{"formula": "hexagonal V2SiC", "sg": "P6_3/mmc, No. 194", "xc": "isotropic Eliashberg theory in r2SCAN", "r2SCAN superconducting transition temperature from isotropic Eliashberg theory [K]": 0.0}
{"formula": "monoclinic Y2ZrO5", "sg": "C2/m, No. 12", "case": "temperature: 300", "xc": "Boltzmann equation in r2SCAN", "average κL at room temperature (BTE, r2SCAN) [W/m-K]": 3.65, "lowest directional κL at room temperature (r2SCAN) [W/m-K]": 2.79, "lattice thermal conductivity anisotropy κ_max/κ_min at room temperature (r2SCAN)": 1.65, "r2SCAN average phonon linewidth-to-frequency ratio at room temperature [%]": 3.5, "r2SCAN BTE coherent share of κ_lat at room temperature [%]": 16.05}
{"formula": "hexagonal Sr3AsP2", "sg": "P-62m, No. 189", "xc": "Boltzmann equation in r2SCAN", "r2SCAN BTE coherent share of κ_lat at room temperature [%]": 4.57, "κph anisotropy ratio (max/min, 300 K, r2SCAN-BTE)": 1.04, "lattice thermal conductivity along the least conductive direction at room temperature (BTE, r2SCAN) [W/m-K]": 3.65, "r2SCAN Boltzmann-equation mean phonon linewidth relative to frequency at room temperature [%]": 1.51, "average κL at room temperature (BTE, r2SCAN) [W/m-K]": 3.70, "isotropically averaged lattice contribution to the thermal conductivity for a crystallite size of 20 nm at room temperature (DFT, r2SCAN) [W/m-K]": 1.56}
{"formula": "cubic YGe64", "sg": "P-43m, No. 215", "xc": "r2SCAN", "crystallographic density Dx [g/cc]": 5.24, "formation energy with respect to competing phases [meV atom⁻¹]": 65, "cohesive energy Ec [eV/atom]": 3.85, "electronic DOS g(EF) [per eV per atom]": 0.26}
{"formula": "tetragonal Mg2HgCdSe4", "sg": "I-42m, No. 121", "xc": "r2SCAN+rVV10, harmonic", "lowest optical phonon frequency ω_opt(Γ) in r2SCAN (< 0 if imaginary) [1/cm]": 36, "highest q = 0 phonon frequency from the analytic part of the r2SCAN dynamical matrix [1/cm]": 283, "minimum r2SCAN phonon frequency at cell-doubling zone-boundary points (negative if imaginary) [1/cm]": 25, "frequency of the most unstable phonon mode from r2SCAN (negative, or 0 if all modes are stable) [1/cm]": 0, "maximum phonon frequency (r2SCAN) [1/cm]": 317, "average phonon frequency (r2SCAN) [1/cm]": 153}
{"formula": "hexagonal Ca3CrS5", "sg": "P6_3/mcm, No. 193", "xc": "r2SCAN", "reflectance difference between polarizations at 633 nm [points]": 10, "⟨ε2^inter⟩ (λ = 800–2500 nm)": 0.4, "average C_abs/V of a small sphere in water (λ = 700–1350 nm) [μm² per μm³]": 8.9, "average C_abs/V of a small sphere in water (λ = 400–700 nm) [μm² per μm³]": 7.2}
{"formula": "orthorhombic Ag2SiO3", "sg": "P2_12_12_1, No. 19", "xc": "Boltzmann equation in r2SCAN", "r2SCAN BTE coherent share of κ_lat at room temperature [%]": 30.00, "κph anisotropy ratio (max/min, 300 K, r2SCAN-BTE)": 1.85, "lattice thermal conductivity along the least conductive direction at room temperature (BTE, r2SCAN) [W/m-K]": 1.07, "r2SCAN average phonon linewidth-to-frequency ratio at room temperature [%]": 4.4, "average κL at room temperature (BTE, r2SCAN) [W/m-K]": 1.48}
{"formula": "tetragonal Pr2CuBi4", "sg": "P-4m2, No. 115", "xc": "r2SCAN+rVV10", "formation energy from the elements [eV/atom]": -0.70}
{"formula": "rhombohedral ZnGaPS", "sg": "R3m, No. 160", "xc": "HSE06", "calculated min. direct gap [eV]": 2.90}
{"formula": "spinel CoGa2O4", "xc": "r2SCAN+U", "crystallographic density Dx [g/cc]": 5.98, "formation energy with respect to competing phases [meV atom⁻¹]": -50}
{"formula": "monoclinic CuIn5S8", "sg": "C2, No. 5", "case": "temperature: 300", "xc": "Boltzmann equation in r2SCAN+rVV10", "average κL at room temperature (BTE, r2SCAN) [W/m-K]": 4.35, "lattice thermal conductivity along the least conductive direction at room temperature (BTE, r2SCAN) [W/m-K]": 3.98, "κph anisotropy ratio (max/min, 300 K, r2SCAN-BTE)": 1.23, "average frequency-normalised phonon broadening at room temperature from r2SCAN including dispersion interactions [%]": 1.5, "proportion of κ_lat due to interband phonon tunnelling at room temperature (r2SCAN with vdW interactions) [%]": 2.39}
{"formula": "rhombohedral In3SiO6", "sg": "R-3, No. 148", "xc": "r2SCAN", "r2SCAN electron-phonon resistivity at room temperature in the lowest-resistivity direction [μΩ cm]": 72.93, "resistivity anisotropy ρ_max/ρ_min (r2SCAN)": 1.06, "phonon-limited resistivity at 77 K from the Ziman formula (r2SCAN) [μΩ cm]": 9.39, "temperature coefficient of the phonon-limited resistivity at room temperature in r2SCAN [% per K]": 0.403, "τ_Drude (300 K, r2SCAN) [fs]": 6.9, "plasma energy ħω_p (r2SCAN) [eV]": 3.09}
{"formula": "trigonal InSiO3", "sg": "P-31m, No. 162", "xc": "TASK", "calculated min. direct gap minus Eg (TASK mGGA) [eV]": 0.00}
{"formula": "hexagonal ThCoSn", "sg": "P-62m, No. 189", "xc": "r2SCAN+rVV10, for the best-conducting or the mean polarisation", "remark": "above a zero of ε1 at 0.47 eV that is too damped to count", "lowest plasmon energy (best-conducting or mean polarization) [eV]": 15.01}
{"formula": "monoclinic CaV2(AsO4)2F2", "sg": "C2, No. 5", "xc": "r2SCAN+U", "V/N [Å^3/atom]": 13.0}
{"formula": "RbAuTe", "sg": "P63/mmc", "xc": "r2SCAN", "remark": "only rough, in a semimetal", "Ep,mid/Ep,max of the three principal plasma energies": 1}
{"formula": "Mg6NiO8", "sg": "Fm-3m", "xc": "Boltzmann equation in r2SCAN+U", "off-diagonal share of the phonon thermal conductivity at room temperature in an r2SCAN+U BTE calculation [%]": 4.00, "lattice thermal conductivity anisotropy κ_max/κ_min at room temperature (r2SCAN+U, BTE)": 1.00, "lattice thermal conductivity along the least conductive direction at room temperature (BTE, r2SCAN+U) [W/m-K]": 20.51, "average frequency-normalised phonon broadening at room temperature from r2SCAN+U Boltzmann transport calculations [%]": 0.70, "average lattice thermal conductivity at room temperature (r2SCAN+U) [W/m-K]": 20.51}
{"formula": "CaCu3Mn2Ru2O12", "sg": "Pn-3", "xc": "r2SCAN", "remark": "the magnetic order is undecided", "magnetization M [μ_B/atom]": 0.25}
{"formula": "pyrite-type MgSe2", "sg": "Pa-3", "xc": "r2SCAN", "lattice thermal conductivity along the a axis at room temperature from the Boltzmann transport equation with r2SCAN [W/m-K]": 6.42, "b-axis κl at room temperature obtained by solving the BTE with the r²SCAN functional [W/m-K]": 6.42, "r2SCAN BTE lattice thermal conductivity along c at room temperature [W/m-K]": 6.42, "MFP below which phonons contribute 50% of κ_lat at room temperature (r²SCAN, BTE) [nm]": 38.0, "directionally averaged lattice thermal conductivity κl at room temperature for a monoisotopic composition (Peierls–Boltzmann equation, r2SCAN) [W/m-K]": 6.84, "4-phonon to total scattering rate ratio for heat-carrying modes (phonon BTE, r2SCAN, 300 K) [%]": 8.9}
{"formula": "cubic CsAlO2", "sg": "Fd-3m, No. 227", "xc": "r2SCAN", "formation energy from the elements [eV/atom]": -2.76}
{"formula": "hexagonal Ca3AlN3", "sg": "P6_3/m, No. 176", "xc": "HSE06", "calculated energy gap [eV]": 1.76}
{"formula": "TaNb2Mo2", "sg": "Cmcm", "case": "(131) surface", "xc": "r2SCAN", "surface formation energy [J/m^2]": 2.85}
{"formula": "orthorhombic Ba2Sc2O5", "sg": "Pbam, No. 55", "xc": "PBE0", "V/N [Å^3/atom]": 15.6}
{"formula": "Pm4HgS2", "sg": "R-3m", "xc": "r2SCAN+rVV10", "crystallographic density Dx [g/cc]": 7.38, "formation energy with respect to competing phases [meV atom⁻¹]": 102, "electronic DOS g(EF) [per eV per atom]": 0.45}
{"formula": "orthorhombic Ti4CN", "sg": "Imma, No. 74", "xc": "r2SCAN, from the Fermi surface", "mean plasma frequency [eV]": 2.78}
{"formula": "rhombohedral LiSnBr3", "sg": "R3c, No. 161", "xc": "r2SCAN", "modulus of rigidity (G) [GPa]": 5, "Young's modulus [GPa]": 13}
{"formula": "Na2HfTe3", "sg": "C2/m", "xc": "HSE06", "a-axis lattice thermal conductivity at room temperature (BTE, HSE06) [W/m-K]": 0.81, "lattice thermal conductivity κb at room temperature from HSE06 BTE calculations [W/m-K]": 0.67, "lattice part of the thermal conductivity parallel to c at room temperature (Boltzmann transport theory, HSE06 hybrid DFT) [W/m-K]": 0.52, "κ-weighted median phonon MFP (HSE06, BTE, 300 K) [nm]": 8.9, "mean phonon thermal conductivity κph at room temperature for isotopically pure material (Boltzmann transport, HSE06) [W/m-K]": 0.66, "4ph share of the total scattering rate of heat-carrying phonons at room temperature (HSE06 phonon BTE) [%]": 14.4}
{"formula": "KMgP", "sg": "P4/nmm", "xc": "PBEsol, with HSE06's band energies", "μ(m*_DOS/m0)^(3/2) for electrons [cm²/Vs]": 23, "μe ∥ c in a uniaxial crystal [cm²/Vs]": 170, "valley factor for conduction electrons": 0.90}
{"formula": "scheelite-type NaNdMo2O8", "xc": "DD-RSH-CAM", "remark": "4f levels left out", "calculated DD-RSH-CAM minimum direct gap minus fundamental gap [eV]": 0.06}
{"formula": "tetragonal AgIn3As2Se2", "sg": "P-4m2, No. 115", "xc": "r2SCAN", "modulus of rigidity (G) [GPa]": 20, "Young's modulus [GPa]": 52}
{"formula": "Cd2MnTe3", "sg": "P3m1", "xc": "r2SCAN+rVV10", "maximum atomic magnetic moment μ_max [μ_B]": 4.38, "Js [T]": 0.00, "min(E_non-FM) − EFM [meV per magnetic atom]": -45}
{"formula": "monoclinic Hg4CdAs2I4", "sg": "P2_1, No. 4", "xc": "r2SCAN+rVV10", "lowest zone-center optical phonon frequency [1/cm]": 13, "top of the phonon spectrum at Γ with the LO–TO correction applied [1/cm]": 263}